Simulation summary

the gas-phase dissociation Ir(iPr-amd)(CO)⁻ → Ir(CO)⁻ + iPr-amd (iPr-amd: N,N'-diisopropylacetamidinato) was studied in ωB97M-V//ωB97X-D3(BJ) (remark: not checked against measurements), where its dissociation energy at 0 K equals 3.89 eV. the gas-phase dissociation InH2(OH)⁺ → InH2⁺ + OH was studied in ωB97M-V//ωB97X-D3(BJ) (remark: not checked against measurements), where its dissociation energy at 0 K equals 0.83 eV. the gas-phase dissociation C2H5Br⁺ → CH2BrCH2⁺ (rearranged) + H (parent molecule: bromoethane) was studied in ωB97M-V//ωB97X-D3(BJ) (remark: not checked against measurements), where its dissociation energy at 0 K equals 1.68 eV. Within ωB97M-V//ωB97X-D3(BJ), the gas-phase dissociation TiF4(py)⁺ (in loosely held pieces) → TiF4 + pyridine⁺ (py: pyridine) (remark: not checked against measurements) is found to have a dissociation energy at 0 K of 0.18 eV. Within ωB97M-V//ωB97X-D3(BJ), loss of I⁺ from gas-phase CF2I⁺ leaving neutral CF2 (remark: not checked against measurements) is found to have a dissociation energy at 0 K of 2.93 eV. Within ωB97M-V//ωB97X-D3(BJ), the gas-phase dissociation CH2=CMeCOOMe⁺ → CH3C(CH2)C(O)OCH2⁺ + H (parent molecule: methyl methacrylate) (remark: not checked against measurements) is found to have a dissociation energy at 0 K of 1.80 eV. the gas-phase dissociation NbFCl2⁺ → NbFCl⁺ + Cl was studied in ωB97M-V//ωB97X-D3(BJ) (remark: not checked against measurements), where its dissociation energy at 0 K equals 4.13 eV. Within ωB97M-V//ωB97X-D3(BJ), removal of a neutral O2CH fragment from Ru(O2CH)2⁺ in vacuum to leave Ru(O2CH)⁺ (remark: not checked against measurements) is found to have a dissociation energy at 0 K of 3.59 eV. the gas-phase dissociation WO(NMe2)⁺ → WO⁺ + NMe2 was studied in ωB97M-V//ωB97X-D3(BJ) (remark: not checked against measurements; a ground state's spin is unsure; spin-contaminated), where its dissociation energy at 0 K equals 4.30 eV. Within ωB97M-V//ωB97X-D3(BJ), the gas-phase dissociation Hf(NH2)2⁺ → Hf(NH2) + NH2⁺ (remark: not checked against measurements) is found to have a dissociation energy at 0 K of 9.17 eV. Within ωB97M-V//ωB97X-D3(BJ), the gas-phase dissociation ZnMe(NSi2H6)⁺ → ZnMe⁺ + NSi2H6 (remark: not checked against measurements) is found to have a dissociation energy at 0 K of 2.61 eV. the gas-phase dissociation SeCl(SMe)⁺ → SeCl + SMe⁺ was studied in ωB97M-V//ωB97X-D3(BJ) (remark: not checked against measurements), where its dissociation energy at 0 K equals 2.99 eV. Within ωB97M-V//ωB97X-D3(BJ), gas-phase fragmentation of the BBrI2⁻ anion to I⁻ and neutral BBrI (remark: not checked against measurements) is found to have a dissociation energy at 0 K of 1.55 eV. the gas-phase dissociation BH(OMe)⁻ → BH⁻ + OCH3 was studied in ωB97M-V//ωB97X-D3(BJ) (remark: not checked against measurements), where its dissociation energy at 0 K equals 5.02 eV. the gas-phase dissociation CH2tBu⁺ (rearranged) → CH3C(CH)(CH3)2⁺ (rearranged) + H (parent molecule: neopentyl radical) was studied in ωB97M-V//ωB97X-D3(BJ) (remark: not checked against measurements), where its dissociation energy at 0 K equals 3.28 eV. Within ωB97M-V//ωB97X-D3(BJ), the gas-phase dissociation GeH(OMe)2⁺ → GeH(OMe)⁺ + OCH3 (remark: not checked against measurements) is found to have a dissociation energy at 0 K of 3.77 eV.